Simulation summary

formula & symmetry & case & method & remark & result & experiment \\
\hline
rhombohedral MgHgS$_{2}$ & #160 & - & r2SCAN meta-GGA & - & static permittivity 12 & - \\
Na2ZnSn2S6 & Fdd2 & - & r2SCAN+rVV10 and r2SCAN & - & strongest infrared line 370 cm-1; strongest infrared line's intensity 354 km/mol; total infrared intensity 2745 km/mol; highest polar longitudinal frequency 396 cm-1 & - \\
monoclinic FrAuSiS$_{3}$ & #12 & at 300 K & r2SCAN+rVV10 & - & median free path (heat carriers) 8.4 nm; median speed (heat carriers) 1.2 km/s; median lifetime (heat carriers) 8.3 ps & - \\
tetragonal Zn$_{2}$SnGeAs$_{4}$ & #82 & - & r2SCAN meta-GGA & without LO-TO splitting & top optical phonon 257 cm-1 & - \\
tetragonal Tl$_{2}$CdSnTe$_{4}$ & #121 & p-type transport & r2SCAN + SOC & The undoped crystal's own electrons and holes change the coefficient by 10 μV/K or more up to 10¹⁸ per cm³ at 600 K and up to 10¹⁹ at 900 K, and the second set's often at heavier doping and lower temperature too. Those values, of which some even have their sign reversed, hang on the gap, and on giving electrons and holes the same relaxation time. r2SCAN usually makes a gap too narrow. HSE06 gives these bands a gap of 0.68 eV & Seebeck coefficient at 300 K (doping 1e+18 per cm³) 408 μV/K; Seebeck coefficient at 300 K (doping 1e+19 per cm³) 216 μV/K; Seebeck coefficient at 300 K (doping 1e+20 per cm³) 69 μV/K; Seebeck coefficient at 300 K (doping 1e+21 per cm³) 35 μV/K & - \\
BaSr2RhO6 & P21/c & - & r2SCAN meta-GGA & has imaginary modes; without LO-TO splitting & top optical phonon 660 cm-1 & - \\
rhombohedral Zr$_{3}$O & #167 & - & r2SCAN meta-GGA & - & plasma energy 2.1 eV; root mean square Fermi speed 0.31 ×10⁶ m/s; states of both spins at Fermi level 0.32 per eV per atom; electron phonon coupling lambda 0.22; transport electron phonon coupling 0.23; phonon energy below which half of the transport coupling lies 19 meV & - \\
tetragonal BiNiSbO$_{6}$ & #102 & at 300 K & r2SCAN+U & - & lattice thermal conductivity within one 100 nm grain (a) 8.7 W/(m K); lattice thermal conductivity within one 100 nm grain (b) 8.7 W/(m K); lattice thermal conductivity within one 100 nm grain (c) 7.9 W/(m K) & - \\
orthorhombic NiCr$_{2}$O$_{4}$ & #46 & - & r2SCAN+U & - & highest phonon frequency 706 cm-1; highest longitudinal phonon frequency at gamma 692 cm-1; mean phonon frequency 401 cm-1; Debye temperature of the mean phonon frequency 770 K; widest phonon gap 0 cm-1; zero point energy 74.6 meV/atom & - \\
rhombohedral Pb$_{5}$I$_{2}$F$_{8}$ & #160 & - & HSE06 hybrid DFT & - & electronic permittivity 4.23; refractive index 2.06; birefringence 0.033; reflectance below the gap 0.120; electronic polarisability 36.9 Å³ per formula unit & - \\
orthorhombic LaCrSe$_{3}$ & #62 & - & r2SCAN meta-GGA & - & vibrational free energy (50 K) 27 meV/atom; vibrational free energy (100 K) 23 meV/atom; vibrational free energy (200 K) 2 meV/atom; vibrational free energy (298 K) -30 meV/atom; vibrational free energy (600 K) -171 meV/atom; vibrational free energy (1000 K) -418 meV/atom & - \\
barysilite (Pb$_{8}$MnSi$_{6}$O$_{21}$) & - & - & r2SCAN+U & - & rms displacement at 298 K (Pb, c) 0.106 Å; rms displacement at 298 K (Pb, perpendicular to c) 0.104 Å; rms displacement at 298 K (Mn, c) 0.085 Å; rms displacement at 298 K (Mn, perpendicular to c) 0.091 Å; rms displacement at 298 K (Si, c) 0.077 Å; rms displacement at 298 K (Si, perpendicular to c) 0.084 Å & - \\
Fe2P-type Pt$_{2}$Ge & - & - & HSE06 + SOC & - & undoped Seebeck coefficient (a, 300 K) 1 μV/K; undoped Seebeck coefficient (a, 600 K) 3 μV/K; undoped Seebeck coefficient (a, 900 K) 4 μV/K; undoped Seebeck coefficient (c, 300 K) 3 μV/K; undoped Seebeck coefficient (c, 600 K) 7 μV/K; undoped Seebeck coefficient (c, 900 K) 12 μV/K & - \\
In7RhGeO8 & F-43m & electrons & HSE06 + SOC & - & Seebeck coefficient at 300 K (doping 1e+18 per cm³) -292 μV/K; Seebeck coefficient at 300 K (doping 1e+19 per cm³) -120 μV/K; Seebeck coefficient at 300 K (doping 1e+20 per cm³) -32 μV/K & - \\
cubic Gd$_{2}$Sn$_{2}$O$_{7}$ & #227 & - & GGA-PBEsol & - & static permittivity 19 & - \\
tetragonal BaLa$_{2}$ZnO$_{5}$ & #140 & - & r2SCAN meta-GGA & - & rms displacement at 298 K (O, c) 0.094 Å; rms displacement at 298 K (O, perpendicular to c) 0.104 Å & - \\
trigonal Pd$_{3}$As$_{2}$S$_{8}$ & #164 & - & r2SCAN+rVV10 & without LO-TO splitting & top optical phonon 515 cm-1 & - \\
NaCl-type TmP & - & electron carriers & HSE06 hybrid DFT & - & Seebeck coefficient at 600 K (doping 1e+18 per cm³) -11 μV/K; Seebeck coefficient at 600 K (doping 1e+19 per cm³) -11 μV/K; Seebeck coefficient at 600 K (doping 1e+20 per cm³) -14 μV/K; Seebeck coefficient at 600 K (doping 1e+21 per cm³) -30 μV/K & - \\
tetragonal BaZn$_{2}$Sn$_{2}$ & #129 & - & PBEsol + SOC & - & resistivity at 300 K (a) 16 μΩ cm; resistivity at 300 K (c) 120 μΩ cm & - \\
CsBeCrSe3 & Cmcm & at 600 K & r2SCAN+rVV10 & - & lattice thermal conductivity 1.6 W/(m K); isotopically pure lattice thermal conductivity 1.6 W/(m K); lattice thermal conductivity in 100 nm grains 1.3 W/(m K); lattice thermal diffusivity 0.95 mm²/s; isochoric heat capacity 1.66 MJ/(m³ K); heat capacity weighted anharmonic linewidth percent of frequency 3.4 & - \\
trigonal SrMnRhO$_{6}$ & #149 & at 600 K & r2SCAN meta-GGA & - & lattice thermal conductivity within one 100 nm grain (a) 3.4 W/(m K); lattice thermal conductivity within one 100 nm grain (b) 3.4 W/(m K); lattice thermal conductivity within one 100 nm grain (c) 1.6 W/(m K) & - \\
monoclinic AgScV$_{2}$O$_{7}$ & #5 & - & r2SCAN meta-GGA & - & powder d 4.66 pm/V; largest d with pump and harmonic polarised alike 6.65 pm/V; Miller ratio 0.101 pm/V & - \\
monoclinic Ag$_{2}$CdSnS$_{4}$ & #7 & - & r2SCAN+rVV10 and r2SCAN & - & elastic constant (C46) 0.4 GPa & - \\
cubic SnS$_{2}$ & #227 & - & r2SCAN meta-GGA & - & energy above hull 0.0 meV/atom; cohesive energy 3.54 eV/atom; density 4.27 g/cm³; formation energy with spin-orbit coupling -0.483 eV/atom & SnS2 (P-3m1): cohesive energy 3.49 eV per atom (heats of formation); SnS2 (hexagonal, P-3m1): density 4.5 g/cm³; SnS2 (trigonal, P-3m1): formation enthalpy -168 kJ/mol \\
In2SiS3 & P-1 & holes & HSE06 + SOC & - & highest power factor over relaxation time (300 K) 5.1 ×10¹⁰ W/(m K² s); highest power factor over relaxation time (600 K) 12 ×10¹⁰ W/(m K² s); highest power factor over relaxation time (900 K) 19 ×10¹⁰ W/(m K² s) & - \\
monoclinic Ba$_{2}$Y$_{2}$O$_{5}$ & #12 & - & r2SCAN meta-GGA & without LO-TO splitting & top optical phonon 511 cm-1 & - \\
triclinic Y$_{6}$PdBr$_{10}$ & #2 & electron carriers & r2SCAN + SOC & The undoped crystal's own electrons and holes change the coefficient by 10 μV/K or more up to 10¹⁹ per cm³ at 600 K and up to 10²⁰ at 900 K, and the second set's often at heavier doping and lower temperature too. Those values hang on the gap, and on giving electrons and holes the same relaxation time. r2SCAN usually makes a gap too narrow. HSE06 gives these bands a gap of 0.72 eV & highest power factor over relaxation time (300 K) 11 ×10¹⁰ W/(m K² s); highest power factor over relaxation time (600 K) 25 ×10¹⁰ W/(m K² s); highest power factor over relaxation time (900 K) 32 ×10¹⁰ W/(m K² s) & - \\
sodalite-type Mg$_{4}$P$_{6}$N$_{12}$S & - & - & r2SCAN meta-GGA & - & powder d 2.18 pm/V; largest d with pump and harmonic polarised alike 2.98 pm/V; refractive index 1.921; Miller ratio 0.112 pm/V & - \\
tetragonal GaN & #136 & at 600 K & r2SCAN meta-GGA & - & frequency below which heat is carried in 100 nm grains (50%) 140 cm-1; frequency below which heat is carried in 100 nm grains (90%) 242 cm-1 & - \\
MgHgZn2Se4 & I-42m & - & r2SCAN meta-GGA & - & refractive indices for light polarised (across c) 2.544; refractive indices for light polarised (along c) 2.558 & - \\
rhombohedral ZnInAsSe & #160 & - & r2SCAN+rVV10 & - & energy above hull 49 meV/atom; cohesive energy 3.07 eV/atom; density 5.44 g/cm³ & - \\
monoclinic SrTi(PO$_{4}$)$_{2}$ & #15 & electron carriers & r2SCAN + SOC & - & highest power factor over relaxation time (300 K) 15 ×10¹⁰ W/(m K² s); highest power factor over relaxation time (600 K) 17 ×10¹⁰ W/(m K² s); highest power factor over relaxation time (900 K) 16 ×10¹⁰ W/(m K² s) & - \\